Simulation summary

1. clean GaAs(110) surface, surface As atom (bonded to 3 Ga; level with the surface's top heavy atom; one of 6 alike): r²SCAN+rVV10 shortest As–Ga bond 2.42 angstrom, maximum As–Ga bond length 2.47 angstrom